We ran r²SCAN + SOC on holes in BaCaPb (Pnma) (remark: The undoped crystal's own electrons and holes change the coefficient by 10 μV/K or more up to 10¹⁹ per cm³ at 600 K and up to 10²⁰ at 900 K, and the second set's often at heavier doping and lower temperature too. Those values, of which some even have their sign reversed, hang on the gap, and on giving electrons and holes the same relaxation time. r2SCAN usually makes a gap too narrow. HSE06 gives these bands a gap of 0.38 eV) and found that its thermoelectric power at 600 K and a carrier density of 1e+18 cm⁻³ is -82 μV/K, its thermoelectric power at 600 K and a carrier density of 1e+19 cm⁻³ is 257 μV/K, its thermoelectric power at 600 K and a carrier density of 1e+20 cm⁻³ is 231 μV/K and its thermoelectric power at 600 K and a carrier density of 1e+21 cm⁻³ is 67 μV/K.
We ran r²SCAN + SOC on p-type conduction in spinel ZnSc2S4 (remark: The undoped crystal's own electrons and holes change the coefficient by 10 μV/K or more up to 10¹⁸ per cm³ at 900 K, and the second set's often at heavier doping and lower temperature too. Those values hang on the gap, and on giving electrons and holes the same relaxation time. r2SCAN usually makes a gap too narrow. HSE06 gives these bands a gap of 1.53 eV) and found that its thermoelectric power at 600 K and a carrier density of 1e+18 cm⁻³ is 648 μV/K, its thermoelectric power at 600 K and a carrier density of 1e+19 cm⁻³ is 451 μV/K, its thermoelectric power at 600 K and a carrier density of 1e+20 cm⁻³ is 260 μV/K and its thermoelectric power at 600 K and a carrier density of 1e+21 cm⁻³ is 104 μV/K.
When p-type conduction in CuAlS2 (copper aluminum sulfide) (P-4m2) is calculated with HSE06 + SOC, the thermoelectric power at 600 K and a carrier density of 1e+18 cm⁻³ is 682 μV/K, the thermoelectric power at 600 K and a carrier density of 1e+19 cm⁻³ is 484 μV/K, the thermoelectric power at 600 K and a carrier density of 1e+20 cm⁻³ is 291 μV/K and the thermoelectric power at 600 K and a carrier density of 1e+21 cm⁻³ is 139 μV/K.
We ran HSE06 + SOC on holes in K3AuO (Pm-3m) and found that its thermoelectric power at 600 K and a carrier density of 1e+18 cm⁻³ is 856 μV/K, its thermoelectric power at 600 K and a carrier density of 1e+19 cm⁻³ is 657 μV/K, its thermoelectric power at 600 K and a carrier density of 1e+20 cm⁻³ is 459 μV/K and its thermoelectric power at 600 K and a carrier density of 1e+21 cm⁻³ is 261 μV/K.
When electrons as charge carriers in CaMg2Sb2 (P-3m1) is calculated with r²SCAN + SOC (remark: The undoped crystal's own electrons and holes change the coefficient by 10 μV/K or more up to 10¹⁸ per cm³ at 900 K, and the second set's often at heavier doping and lower temperature too. Those values hang on the gap, and on giving electrons and holes the same relaxation time. r2SCAN usually makes a gap too narrow. HSE06 gives these bands a gap of 1.14 eV), the thermoelectric power at 600 K and a carrier density of 1e+18 cm⁻³ is -603 μV/K, the thermoelectric power at 600 K and a carrier density of 1e+19 cm⁻³ is -406 μV/K, the thermoelectric power at 600 K and a carrier density of 1e+20 cm⁻³ is -216 μV/K and the thermoelectric power at 600 K and a carrier density of 1e+21 cm⁻³ is -69 μV/K.
We ran HSE06 + SOC on electrons in Rb2UO2Cl4·2H2O (P-1) (remark: The electrons are so heavy that they may hop rather than move in bands, which the calculation assumes) and found that its thermoelectric power at 600 K and a carrier density of 1e+18 cm⁻³ is -762 μV/K, its thermoelectric power at 600 K and a carrier density of 1e+19 cm⁻³ is -563 μV/K, its thermoelectric power at 600 K and a carrier density of 1e+20 cm⁻³ is -364 μV/K and its thermoelectric power at 600 K and a carrier density of 1e+21 cm⁻³ is -154 μV/K.
We ran HSE06 + SOC on electrons as charge carriers in BiGaRh2S6 (P2_1/m) and found that its thermoelectric power at 600 K and a carrier density of 1e+18 cm⁻³ is -692 μV/K, its thermoelectric power at 600 K and a carrier density of 1e+19 cm⁻³ is -493 μV/K, its thermoelectric power at 600 K and a carrier density of 1e+20 cm⁻³ is -296 μV/K and its thermoelectric power at 600 K and a carrier density of 1e+21 cm⁻³ is -112 μV/K.
We ran HSE06 + SOC on electrons as charge carriers in beta-sodium gallate and found that its thermoelectric power at 600 K and a carrier density of 1e+18 cm⁻³ is -458 μV/K, its thermoelectric power at 600 K and a carrier density of 1e+19 cm⁻³ is -264 μV/K and its thermoelectric power at 600 K and a carrier density of 1e+20 cm⁻³ is -100 μV/K.
We ran HSE06 + SOC on p-type conduction in NaInS2 (R-3m) and found that its thermoelectric power at 600 K and a carrier density of 1e+18 cm⁻³ is 775 μV/K, its thermoelectric power at 600 K and a carrier density of 1e+19 cm⁻³ is 577 μV/K, its thermoelectric power at 600 K and a carrier density of 1e+20 cm⁻³ is 379 μV/K and its thermoelectric power at 600 K and a carrier density of 1e+21 cm⁻³ is 188 μV/K.
When p-type conduction in Rb6Si2O7 (P2_1/c) is calculated with HSE06 + SOC, the thermoelectric power at 600 K and a carrier density of 1e+18 cm⁻³ is 739 μV/K, the thermoelectric power at 600 K and a carrier density of 1e+19 cm⁻³ is 541 μV/K, the thermoelectric power at 600 K and a carrier density of 1e+20 cm⁻³ is 343 μV/K and the thermoelectric power at 600 K and a carrier density of 1e+21 cm⁻³ is 146 μV/K.
We ran r²SCAN + SOC on electrons as charge carriers in Y3Cu3Sb4 (I-43d) (remark: The undoped crystal's own electrons and holes change the coefficient by 10 μV/K or more up to 10¹⁹ per cm³ at 600 K and up to 10¹⁹ at 900 K, and the second set's often at heavier doping and lower temperature too. Those values hang on the gap, and on giving electrons and holes the same relaxation time. r2SCAN usually makes a gap too narrow. HSE06 gives these bands a gap of 0.51 eV) and found that its thermoelectric power at 600 K and a carrier density of 1e+18 cm⁻³ is -205 μV/K, its thermoelectric power at 600 K and a carrier density of 1e+19 cm⁻³ is -267 μV/K, its thermoelectric power at 600 K and a carrier density of 1e+20 cm⁻³ is -121 μV/K and its thermoelectric power at 600 K and a carrier density of 1e+21 cm⁻³ is -57 μV/K.
We ran HSE06 + SOC on holes in MgZnTe2 (R3m) and found that its thermoelectric power at 600 K and a carrier density of 1e+18 cm⁻³ is 582 μV/K, its thermoelectric power at 600 K and a carrier density of 1e+19 cm⁻³ is 386 μV/K, its thermoelectric power at 600 K and a carrier density of 1e+20 cm⁻³ is 204 μV/K and its thermoelectric power at 600 K and a carrier density of 1e+21 cm⁻³ is 67 μV/K.
When electrons as charge carriers in RbVO2(SO4)·3H2O (P2_1) is calculated with HSE06 + SOC (remark: The electrons are so heavy that they may hop rather than move in bands, which the calculation assumes), the thermoelectric power at 600 K and a carrier density of 1e+18 cm⁻³ is -791 μV/K, the thermoelectric power at 600 K and a carrier density of 1e+19 cm⁻³ is -592 μV/K, the thermoelectric power at 600 K and a carrier density of 1e+20 cm⁻³ is -394 μV/K and the thermoelectric power at 600 K and a carrier density of 1e+21 cm⁻³ is -190 μV/K.
When p-type conduction in BaLa2O4 (Cmcm) is calculated with r²SCAN + SOC, the thermoelectric power at 600 K and a carrier density of 1e+18 cm⁻³ is 786 μV/K, the thermoelectric power at 600 K and a carrier density of 1e+19 cm⁻³ is 588 μV/K, the thermoelectric power at 600 K and a carrier density of 1e+20 cm⁻³ is 390 μV/K and the thermoelectric power at 600 K and a carrier density of 1e+21 cm⁻³ is 192 μV/K.
We ran HSE06 + SOC on electrons as charge carriers in KNaS2O7 (P-1) and found that its thermoelectric power at 600 K and a carrier density of 1e+18 cm⁻³ is -509 μV/K, its thermoelectric power at 600 K and a carrier density of 1e+19 cm⁻³ is -313 μV/K and its thermoelectric power at 600 K and a carrier density of 1e+20 cm⁻³ is -136 μV/K.
When electrons as charge carriers in BaLaAgTeS2 (Cmcm) is calculated with r²SCAN + SOC, the thermoelectric power at 600 K and a carrier density of 1e+18 cm⁻³ is -596 μV/K, the thermoelectric power at 600 K and a carrier density of 1e+19 cm⁻³ is -398 μV/K, the thermoelectric power at 600 K and a carrier density of 1e+20 cm⁻³ is -206 μV/K and the thermoelectric power at 600 K and a carrier density of 1e+21 cm⁻³ is -56 μV/K.
We ran r²SCAN + SOC on electrons in Zn2Ta2O7 (C2/m) and found that its thermoelectric power at 600 K and a carrier density of 1e+18 cm⁻³ is -637 μV/K, its thermoelectric power at 600 K and a carrier density of 1e+19 cm⁻³ is -440 μV/K, its thermoelectric power at 600 K and a carrier density of 1e+20 cm⁻³ is -247 μV/K and its thermoelectric power at 600 K and a carrier density of 1e+21 cm⁻³ is -88 μV/K.
When holes in BaZr(PO4)2 (P-3m1) is calculated with HSE06 + SOC (remark: The holes are so heavy that they may hop rather than move in bands, which the calculation assumes), the thermoelectric power at 600 K and a carrier density of 1e+18 cm⁻³ is 865 μV/K, the thermoelectric power at 600 K and a carrier density of 1e+19 cm⁻³ is 666 μV/K, the thermoelectric power at 600 K and a carrier density of 1e+20 cm⁻³ is 468 μV/K and the thermoelectric power at 600 K and a carrier density of 1e+21 cm⁻³ is 269 μV/K.
When p-type conduction in AgP3S6 (P2/c) is calculated with r²SCAN + SOC, the thermoelectric power at 600 K and a carrier density of 1e+18 cm⁻³ is 724 μV/K, the thermoelectric power at 600 K and a carrier density of 1e+19 cm⁻³ is 526 μV/K, the thermoelectric power at 600 K and a carrier density of 1e+20 cm⁻³ is 331 μV/K and the thermoelectric power at 600 K and a carrier density of 1e+21 cm⁻³ is 150 μV/K.
When p-type conduction in NaSr3TaO6 (R-3c) is calculated with HSE06 + SOC, the thermoelectric power at 600 K and a carrier density of 1e+18 cm⁻³ is 813 μV/K, the thermoelectric power at 600 K and a carrier density of 1e+19 cm⁻³ is 615 μV/K, the thermoelectric power at 600 K and a carrier density of 1e+20 cm⁻³ is 417 μV/K and the thermoelectric power at 600 K and a carrier density of 1e+21 cm⁻³ is 222 μV/K.
We ran r²SCAN + SOC on electrons in Hf2N2Se (P63/mmc) (remark: The undoped crystal's own electrons and holes change the coefficient by 10 μV/K or more up to 10¹⁸ per cm³ at 900 K, and the second set's often at heavier doping and lower temperature too. Those values hang on the gap, and on giving electrons and holes the same relaxation time. r2SCAN usually makes a gap too narrow. HSE06 gives these bands a gap of 1.42 eV) and found that its thermoelectric power at 600 K and a carrier density of 1e+18 cm⁻³ is -544 μV/K, its thermoelectric power at 600 K and a carrier density of 1e+19 cm⁻³ is -348 μV/K, its thermoelectric power at 600 K and a carrier density of 1e+20 cm⁻³ is -163 μV/K and its thermoelectric power at 600 K and a carrier density of 1e+21 cm⁻³ is -47 μV/K.
We ran r²SCAN + SOC on p-type conduction in Cu2HgGeTe2Se2 (C2) (remark: The undoped crystal's own electrons and holes change the coefficient by 10 μV/K or more up to 10¹⁹ per cm³ at 300 K, up to 10²⁰ at 600 K and up to 10²⁰ at 900 K, and the second set's often at heavier doping and lower temperature too. Those values, of which some even have their sign reversed, hang on the overlap, and on giving electrons and holes the same relaxation time. r2SCAN can close a real gap. HSE06 gives these bands a gap of 0.34 eV) and found that its thermoelectric power at 600 K and a carrier density of 1e+18 cm⁻³ is -64 μV/K, its thermoelectric power at 600 K and a carrier density of 1e+19 cm⁻³ is -39 μV/K, its thermoelectric power at 600 K and a carrier density of 1e+20 cm⁻³ is 124 μV/K and its thermoelectric power at 600 K and a carrier density of 1e+21 cm⁻³ is 90 μV/K.
When electrons in BaBi2Se4 (Cmcm) is calculated with r²SCAN + SOC (remark: The undoped crystal's own electrons and holes change the coefficient by 10 μV/K or more up to 10¹⁸ per cm³ at 600 K and up to 10¹⁹ at 900 K, and the second set's often at heavier doping and lower temperature too. Those values hang on the gap, and on giving electrons and holes the same relaxation time. r2SCAN usually makes a gap too narrow. HSE06 gives these bands a gap of 0.38 eV), the thermoelectric power at 600 K and a carrier density of 1e+18 cm⁻³ is -176 μV/K, the thermoelectric power at 600 K and a carrier density of 1e+19 cm⁻³ is -178 μV/K and the thermoelectric power at 600 K and a carrier density of 1e+20 cm⁻³ is -79 μV/K.
When electrons in PrOI (P4/nmm) is calculated with r²SCAN + SOC, the thermoelectric power at 600 K and a carrier density of 1e+18 cm⁻³ is -730 μV/K, the thermoelectric power at 600 K and a carrier density of 1e+19 cm⁻³ is -532 μV/K, the thermoelectric power at 600 K and a carrier density of 1e+20 cm⁻³ is -335 μV/K and the thermoelectric power at 600 K and a carrier density of 1e+21 cm⁻³ is -150 μV/K.
We ran r²SCAN + SOC on holes in YScIn2O6 (R3) and found that its thermoelectric power at 600 K and a carrier density of 1e+18 cm⁻³ is 847 μV/K, its thermoelectric power at 600 K and a carrier density of 1e+19 cm⁻³ is 649 μV/K, its thermoelectric power at 600 K and a carrier density of 1e+20 cm⁻³ is 450 μV/K and its thermoelectric power at 600 K and a carrier density of 1e+21 cm⁻³ is 253 μV/K.
When electrons as charge carriers in olivine-type NaYGeO4 is calculated with r²SCAN + SOC, the thermoelectric power at 600 K and a carrier density of 1e+18 cm⁻³ is -483 μV/K, the thermoelectric power at 600 K and a carrier density of 1e+19 cm⁻³ is -288 μV/K and the thermoelectric power at 600 K and a carrier density of 1e+20 cm⁻³ is -118 μV/K.
We ran r²SCAN + SOC on electrons as charge carriers in MgPdTeO6 (P-31c) and found that its thermoelectric power at 600 K and a carrier density of 1e+18 cm⁻³ is -819 μV/K, its thermoelectric power at 600 K and a carrier density of 1e+19 cm⁻³ is -620 μV/K, its thermoelectric power at 600 K and a carrier density of 1e+20 cm⁻³ is -422 μV/K and its thermoelectric power at 600 K and a carrier density of 1e+21 cm⁻³ is -227 μV/K.
When p-type conduction in MgGa2TiO6 (R3) is calculated with HSE06 + SOC, the thermoelectric power at 600 K and a carrier density of 1e+18 cm⁻³ is 840 μV/K, the thermoelectric power at 600 K and a carrier density of 1e+19 cm⁻³ is 642 μV/K, the thermoelectric power at 600 K and a carrier density of 1e+20 cm⁻³ is 444 μV/K and the thermoelectric power at 600 K and a carrier density of 1e+21 cm⁻³ is 254 μV/K.
We ran r²SCAN + SOC on p-type conduction in KLa2NbO6 (C2/m) (remark: The holes are so heavy that they may hop rather than move in bands, which the calculation assumes) and found that its thermoelectric power at 600 K and a carrier density of 1e+18 cm⁻³ is 818 μV/K, its thermoelectric power at 600 K and a carrier density of 1e+19 cm⁻³ is 620 μV/K, its thermoelectric power at 600 K and a carrier density of 1e+20 cm⁻³ is 422 μV/K and its thermoelectric power at 600 K and a carrier density of 1e+21 cm⁻³ is 222 μV/K.
When holes in Ba3Nb6Si4O26 (P-62m) is calculated with r²SCAN + SOC (remark: The holes are so heavy that they may hop rather than move in bands, which the calculation assumes), the thermoelectric power at 600 K and a carrier density of 1e+18 cm⁻³ is 811 μV/K, the thermoelectric power at 600 K and a carrier density of 1e+19 cm⁻³ is 613 μV/K, the thermoelectric power at 600 K and a carrier density of 1e+20 cm⁻³ is 414 μV/K and the thermoelectric power at 600 K and a carrier density of 1e+21 cm⁻³ is 210 μV/K.
We ran HSE06 + SOC on holes in BaSr3Sb2O (I4mm) and found that its thermoelectric power at 600 K and a carrier density of 1e+18 cm⁻³ is 504 μV/K, its thermoelectric power at 600 K and a carrier density of 1e+19 cm⁻³ is 308 μV/K, its thermoelectric power at 600 K and a carrier density of 1e+20 cm⁻³ is 130 μV/K and its thermoelectric power at 600 K and a carrier density of 1e+21 cm⁻³ is 43 μV/K.
When p-type conduction in K3LuV2O8 (P-3m1) is calculated with HSE06 + SOC, the thermoelectric power at 600 K and a carrier density of 1e+18 cm⁻³ is 814 μV/K, the thermoelectric power at 600 K and a carrier density of 1e+19 cm⁻³ is 616 μV/K, the thermoelectric power at 600 K and a carrier density of 1e+20 cm⁻³ is 417 μV/K and the thermoelectric power at 600 K and a carrier density of 1e+21 cm⁻³ is 218 μV/K.